Relaxed structures from a DFT study of a Si vacancy near the interface of SiO2 on 4H-SiC(1-100)

They can include metastable forms and reference structures, such as a clean host or a free molecule. Learned potentials proposed many of the starting structures, and made any amorphous part.

A periodic cell (C160H8O138Si223, charge -2), relaxed in HSE06:
529
Lattice="12.3112 10.0772 0 -12.3112 10.0772 0 -0.1149 0.7693 25.09" pbc="T T T"
Si 4.45 5.546 0.141
Si -4.677 5.162 0.204
C -4.542 7.058 0.211
C 7.743 7.054 0.201
C -7.702 7.173 0.174
C 1.474 7.213 0.21
C 4.611 7.396 0.15
H -9.267 10.05 0.211
H 3.015 10.047 0.205
Si -4.773 15.193 0.172
Si 4.526 15.348 0.196
Si 1.531 5.28 0.324
Si 1.466 15.361 0.334
C 1.49 17.246 0.259
Si -1.542 5.142 0.369
C -1.566 7.031 0.38
Si -1.607 15.2 0.37
C -1.581 17.095 0.376
Si -7.273 12.956 0.487
C -6.408 14.685 0.913
C -3.148 4.54 1.143
Si -9.25 7.755 1.146
Si -6.137 7.761 1.068
Si 6.17 7.818 1.051
Si 3.023 12.857 1.14
C -3.214 14.604 1.131
C 6.08 14.657 1.071
Si -3.111 2.699 1.246
Si 0.023 2.658 1.158
C 0.009 4.536 1.18
C 3.075 4.938 1.15
Si 9.199 7.739 1.202
Si -3.092 7.753 1.21
Si -0.024 7.766 1.177
Si 3.036 7.77 1.15
C -9.258 9.621 1.22
C -6.131 9.622 1.179
C -3.119 9.63 1.2
C -0.084 9.648 1.211
C 9.197 9.646 1.197
C 3.024 9.653 1.231
C 6.183 9.698 1.169
Si -0.033 12.726 1.182
Si 6.109 12.78 1.167
C -0.032 14.612 1.185
C 3.028 14.747 1.198
Si -0.04 17.816 1.195
C -0.072 19.687 1.211
Si -3.193 12.748 1.26
Si -7.69 10.267 2.043
Si 4.59 10.287 2.029
C 1.523 12.174 2.046
C 4.556 12.186 2.014
C -1.555 2.076 2.076
Si -10.804 10.236 2.074
Si -4.646 10.277 2.119
Si -1.602 10.27 2.107
Si 1.486 10.283 2.059
Si 7.675 10.279 2.102
Si 10.734 10.257 2.105
C -7.678 12.102 2.059
C -1.569 12.162 2.082
C 7.648 12.172 2.088
C 1.375 1.989 2.181
C -4.587 12.079 2.171
Si 6.057 5.166 2.787
C 6.14 7.103 2.83
Si -6.197 5.216 2.889
Si -3.122 5.209 2.926
Si -0.01 5.198 2.945
Si 3.054 5.26 2.893
C -6.16 7.106 2.87
C -0.02 7.104 2.945
Si -3.164 15.27 2.907
C 3.055 17.205 2.934
C -3.102 7.101 2.961
C 3.047 7.176 2.96
Si -0.045 15.269 2.956
Si 3.041 15.322 2.96
C -3.108 17.175 2.953
C -0.028 17.167 2.957
Si -1.552 2.699 3.837
Si 1.536 2.717 3.846
C -4.662 4.592 3.814
C -1.574 4.587 3.82
C 1.524 4.601 3.838
C 4.575 4.596 3.791
Si -7.704 7.746 3.794
Si -4.646 7.73 3.825
Si -1.559 7.733 3.835
Si 7.65 7.719 3.797
Si 1.515 7.758 3.833
Si 4.602 7.753 3.778
C -7.713 9.62 3.826
C 1.488 9.647 3.839
C 4.603 9.648 3.812
Si -7.721 12.786 3.761
Si -4.674 12.756 3.817
Si -1.59 12.772 3.84
Si 1.505 12.782 3.824
Si 4.572 12.784 3.804
Si 7.662 12.784 3.841
C -4.702 14.658 3.774
C -1.602 14.663 3.817
C 4.585 14.673 3.816
Si -1.57 17.801 3.837
Si 1.513 17.808 3.838
C -10.806 9.605 3.851
C -4.649 9.598 3.873
C -1.581 9.621 3.866
C 7.67 9.617 3.851
C 10.741 9.615 3.863
C 1.504 14.671 3.851
Si -0.023 0.181 4.727
C -0.027 2.078 4.738
Si -9.255 10.257 4.7
Si -6.186 10.263 4.713
Si -3.119 10.263 4.737
Si -0.042 10.267 4.726
Si 3.047 10.259 4.695
Si 6.128 10.263 4.706
Si 9.206 10.252 4.732
C -6.203 12.15 4.719
C -9.248 12.151 4.709
C -0.038 12.162 4.719
C 3.043 12.157 4.703
C 6.117 12.157 4.696
C 9.21 12.152 4.722
C -3.11 12.157 4.757
Si -4.65 5.222 5.591
Si -1.569 5.222 5.593
Si 1.512 5.227 5.603
Si 4.589 5.219 5.556
C -7.714 7.115 5.585
C -4.643 7.107 5.604
C -1.565 7.112 5.614
C 1.507 7.122 5.618
C 4.6 7.121 5.572
C 7.662 7.111 5.583
Si -4.672 15.29 5.555
Si -1.588 15.295 5.589
Si 1.499 15.296 5.621
Si 4.587 15.3 5.588
C -1.568 17.187 5.613
C 1.51 17.186 5.622
Si -0.035 2.705 6.492
C -3.103 4.589 6.485
C -0.04 4.595 6.499
C 3.055 4.595 6.491
Si -6.177 7.743 6.476
Si -3.104 7.742 6.49
Si -0.033 7.741 6.502
Si 3.06 7.737 6.474
Si 6.131 7.738 6.464
C -9.264 9.626 6.488
C -6.181 9.626 6.493
C -3.1 9.627 6.513
C -0.036 9.63 6.504
C 3.046 9.629 6.479
C 6.132 9.629 6.481
C 9.213 9.626 6.505
Si -9.26 12.779 6.466
Si -6.188 12.775 6.459
Si -3.104 12.78 6.5
Si -0.044 12.781 6.484
Si 3.04 12.778 6.468
Si 6.125 12.777 6.457
Si 9.214 12.778 6.49
C -6.198 14.665 6.462
C -3.12 14.671 6.476
C -0.053 14.67 6.499
C 3.049 14.667 6.499
C 6.12 14.663 6.469
Si -3.111 17.813 6.481
Si -0.035 17.814 6.502
Si 3.058 17.816 6.484
C -0.032 19.701 6.505
Si 4.588 10.255 7.346
C -7.723 12.151 7.338
C 4.587 12.151 7.325
C -1.563 2.084 7.405
C 1.5 2.077 7.361
Si -10.804 10.26 7.372
Si -7.722 10.258 7.354
Si -4.642 10.262 7.371
Si -1.565 10.265 7.396
Si 1.503 10.259 7.368
Si 7.671 10.259 7.365
Si 10.751 10.262 7.393
C -4.649 12.154 7.365
C -1.561 12.164 7.411
C 1.493 12.154 7.357
C 7.665 12.153 7.352
C -6.168 7.112 8.249
C 6.144 7.115 8.241
Si -6.192 15.299 8.22
Si -3.111 15.303 8.249
Si 6.121 15.299 8.23
Si -3.101 5.226 8.258
Si -0.049 5.225 8.275
Si 3.055 5.22 8.269
C -3.101 7.118 8.271
C -0.041 7.117 8.292
C 3.061 7.116 8.269
Si -0.057 15.3 8.275
Si 3.05 15.297 8.278
C -3.104 17.197 8.265
C -0.042 17.192 8.291
C 3.06 17.191 8.275
Si 1.488 2.695 9.12
C -4.655 4.592 9.094
C 1.489 4.586 9.146
Si -7.691 7.73 9.14
Si -4.637 7.747 9.148
Si 1.512 7.74 9.146
Si 4.621 7.729 9.133
Si 7.673 7.746 9.143
C -7.717 9.613 9.125
C -4.631 9.631 9.148
C 4.596 9.614 9.117
C 7.681 9.632 9.142
Si -7.719 12.78 9.076
Si -4.65 12.783 9.118
Si 1.483 12.771 9.119
Si 4.591 12.779 9.071
Si 7.664 12.783 9.113
C -4.66 14.671 9.092
C 1.484 14.662 9.146
Si 1.51 17.818 9.149
Si -1.561 2.711 9.183
C -1.584 4.603 9.211
C 4.607 4.593 9.164
Si -1.582 7.747 9.181
C -10.812 9.627 9.157
C -1.556 9.635 9.179
C 1.5 9.627 9.153
C 10.755 9.635 9.176
Si -1.561 12.788 9.185
C -1.591 14.681 9.208
C 4.606 14.668 9.165
Si -1.585 17.823 9.178
C -9.26 12.121 9.911
C 3.051 12.121 9.904
C 6.108 12.145 9.949
Si -9.252 10.225 10.003
Si 3.059 10.225 9.997
Si -6.184 10.263 9.988
Si -3.096 10.273 10.042
Si 6.128 10.263 9.981
Si 9.216 10.273 10.039
C -6.204 12.145 9.959
C -3.117 12.156 10.022
C 9.193 12.155 10.017
C -0.015 2.095 10.105
Si -0.024 10.268 10.079
C -0.014 12.173 10.108
Si -0.024 20.345 10.08
Si -4.663 5.234 10.835
Si -4.665 15.31 10.832
Si 1.481 5.234 10.907
C -7.646 7.112 10.928
C -4.632 7.132 10.935
C 1.517 7.124 10.929
C 4.667 7.113 10.924
C 7.68 7.134 10.932
Si 1.478 15.31 10.907
C 1.515 17.201 10.929
Si 4.648 5.219 10.967
Si -1.596 5.256 11.012
C -1.603 7.149 10.992
Si -1.599 15.333 11.008
Si 4.646 15.296 10.969
C -1.604 17.227 10.989
Si -9.277 12.776 11.601
Si 3.033 12.775 11.596
C 3.033 4.587 11.733
Si -6.244 12.753 11.703
Si 6.068 12.753 11.696
C 3.03 14.663 11.731
C -3.193 4.564 11.777
Si 3.11 7.695 11.763
Si -6.136 7.805 11.825
Si -0.032 7.758 11.803
Si 6.176 7.806 11.823
C -9.237 9.567 11.788
C 3.075 9.568 11.783
C -6.174 9.679 11.757
C -3.091 9.696 11.834
C 6.138 9.68 11.75
C 9.222 9.698 11.833
Si -3.103 12.763 11.785
Si 9.207 12.763 11.782
C -6.105 14.626 11.846
C -3.194 14.642 11.775
C 6.206 14.625 11.845
Si -0.034 17.837 11.802
Si 3.108 17.772 11.765
Si -0.014 2.751 11.914
C -0.047 4.647 11.922
Si -3.139 7.82 11.867
C -0.019 9.623 11.88
Si -0.013 12.827 11.915
C -0.05 14.724 11.919
Si -3.139 17.898 11.865
C -0.019 19.702 11.883
C 1.613 2.053 12.646
Si -7.721 10.28 12.641
Si 4.591 10.281 12.634
C 1.615 12.128 12.645
C -7.798 12.17 12.584
C -4.709 12.202 12.63
C 4.514 12.171 12.575
C 7.601 12.202 12.624
C -1.578 2.089 12.705
Si -10.74 10.224 12.68
Si 1.571 10.221 12.676
Si -4.664 10.335 12.661
Si 7.648 10.336 12.656
C -1.576 12.165 12.708
Si -1.55 10.292 12.783
Si 10.763 10.295 12.787
O -3.618 4.941 13.131
O -3.618 15.023 13.128
O 3.282 6.926 13.218
O 3.276 17 13.219
O -0.079 7.097 13.305
O -0.08 17.176 13.304
Si 2.987 5.336 13.431
Si 2.983 15.411 13.43
O -5.926 7.509 13.457
O 6.388 7.515 13.455
O -3.342 7.57 13.501
Si -5.158 14.526 13.501
Si 7.152 14.522 13.502
O -3.34 17.651 13.5
Si 0.082 5.503 13.606
Si 0.079 15.581 13.601
H -1.645 2.48 13.728
H -1.643 12.553 13.732
O 2.119 2.528 13.928
O 2.125 12.599 13.927
O -4.996 12.917 13.867
O 7.312 12.912 13.863
H -7.682 9.832 14.047
H 4.631 9.834 14.042
Si -8.553 12.86 14.112
Si 3.763 12.859 14.105
O 1.565 5.251 14.178
O -10.571 9.727 14.215
O -4.702 9.733 14.178
O 1.734 9.715 14.208
O 7.61 9.738 14.174
O 1.56 15.323 14.176
O 3.997 4.407 14.31
Si -4.654 8.107 14.324
Si 7.66 8.112 14.325
O 3.996 14.484 14.307
O -1.488 9.836 14.36
O 10.834 9.852 14.369
O -5.68 5.119 14.84
O -0.907 5.081 14.812
O -5.676 15.205 14.836
O -0.915 15.162 14.802
O -8.125 12.176 15.485
O 4.203 12.178 15.475
O 2.796 7.75 15.748
Si 1.769 9.011 15.656
O 2.811 17.834 15.741
Si 1.781 19.093 15.659
O -4.651 7.838 15.92
O 7.668 7.85 15.921
Si -1.121 9.427 15.887
Si -1.108 19.514 15.895
O 0.243 8.544 15.958
O 0.255 18.628 15.961
Si -0.949 4.691 16.381
O 5.082 6.42 16.448
Si -0.963 14.768 16.368
Si 6.123 15.248 16.368
Si -6.195 15.251 16.36
O -1.272 3.109 16.486
O -7.215 6.424 16.462
O -1.287 13.186 16.463
O -2.35 8.695 16.604
O -2.333 18.767 16.601
O -10.002 10.109 16.744
O 2.299 10.114 16.729
Si -8.307 7.54 16.83
Si 3.998 7.54 16.829
O -0.793 10.713 16.788
O 11.526 10.713 16.814
Si -8.097 12.932 16.915
Si 4.207 12.931 16.907
O -6.802 13.869 16.939
O 5.492 13.88 16.953
O 2.989 3.884 17.123
O 0.476 4.94 17.145
O -2.157 5.469 17.098
O -7.666 9.036 17.086
O 4.637 9.039 17.073
O 2.961 13.939 17.102
O 0.461 15.01 17.14
O -2.169 15.546 17.083
O -4.857 5.264 17.227
Si -3.801 8.366 17.234
Si 8.526 8.371 17.234
O -4.873 15.369 17.227
Si -0.574 2.049 17.489
Si -0.61 12.122 17.474
O 0.981 2.437 17.687
Si -8.696 10.161 17.713
Si 3.605 10.163 17.7
O 0.94 12.509 17.711
Si 1.54 14.007 17.845
Si 1.559 3.943 17.856
O -8.105 11.658 17.921
O 4.198 11.658 17.911
Si -3.496 5.541 18.002
O -4.53 9.643 17.968
O 7.818 9.662 17.965
Si -3.505 15.621 17.993
O 3.283 7.126 18.222
O 3.267 17.202 18.214
O -3.636 7.148 18.324
O -3.626 17.229 18.324
O -1.269 12.222 18.933
O -1.188 2.171 18.966
O -3.415 4.383 19.145
O -3.427 14.439 19.113
O -9.097 9.611 19.183
O 3.198 9.622 19.168
O 1.817 4.339 19.391
O 1.815 14.407 19.381
Si -4.3 10.21 19.51
Si 8.047 10.227 19.508
Si -8.962 8.033 19.557
Si 3.345 8.049 19.558
O -2.732 9.798 19.642
O 9.616 9.816 19.646
O -4.432 11.873 19.773
O 7.931 11.889 19.787
O -7.484 7.779 20.138
O 4.819 7.824 20.156
Si -3.769 13.345 20.296
Si 8.591 13.352 20.323
O 2.079 7.655 20.442
O -0.616 8.185 20.362
O -0.593 18.282 20.37
O -5.308 9.32 20.473
O 7.025 9.351 20.457
Si -1.043 12.259 20.538
O 2.093 17.719 20.462
Si -0.97 2.208 20.573
Si -1.647 9.389 20.767
Si -1.621 19.488 20.781
Si 1.272 4.384 20.919
Si 1.207 14.431 20.882
O 0.182 13.189 21.012
O 0.409 15.84 21.04
O -2.359 2.851 21.093
O 0.265 3.116 21.076
O 0.424 5.77 21.064
Si 0.624 7.379 21.079
Si -6.204 8.068 21.08
Si 6.102 8.13 21.088
O -0.797 10.745 21.055
O 11.548 10.759 21.084
O -2.422 12.898 21.078
Si 0.627 17.448 21.08
O -5.377 6.679 21.247
O 6.907 6.73 21.261
O -4.55 14.302 21.378
O 7.801 14.273 21.434
O 2.545 4.268 21.937
O -2.639 8.977 21.961
O 9.694 8.992 21.97
O 2.427 14.232 21.958
Si -4.524 15.754 22.144
Si -4.507 5.656 22.178
O -3.08 16.525 22.314
O -3.072 6.436 22.353
O -6.841 8.323 22.53
O 5.487 8.487 22.521
O 0.65 7.937 22.573
O 0.641 17.97 22.589
Si -2.938 7.893 23.09
O -9.371 8.952 23.143
O 2.925 9.089 23.107
Si -2.939 17.967 23.079
Si 2.943 4.702 23.476
Si 2.735 14.583 23.515
O 4.013 5.94 23.623
Si -7.833 8.914 23.642
Si 4.46 9.067 23.614
O -4.991 5.467 23.723
Si 1.408 8.851 23.656
O -11.538 10.289 23.705
O 0.741 10.351 23.679
O 4.966 10.63 23.72
O -4.994 15.532 23.677
Si 1.415 18.859 23.676
O -7.328 10.459 23.766
O 4.086 15.49 23.773
O -4.316 8.221 23.922
O 8 8.221 23.916
O -1.831 10.949 23.916
O -4.664 10.962 23.89
O 7.662 10.993 23.879
O 10.51 10.955 23.925
O 1.45 15.493 23.923
O 1.493 5.27 23.968
H -1.627 5.495 24.047
H -1.652 15.564 24.046
O -1.666 8.112 24.063
O -1.666 18.175 24.061
O -8.644 13.664 24.419
Si -0.309 1.028 24.598
Si -0.347 11.131 24.588
Si -6.135 11.189 24.593
Si 6.189 11.246 24.569
Si -3.252 11.283 24.64
Si 9.083 11.286 24.631
O 2.853 13.337 24.582
O -6.359 12.776 24.701
O -0.033 2.636 24.783
O -0.103 12.746 24.787
O -3.229 12.897 24.838
O 6 12.853 24.767
O 9.093 12.906 24.836
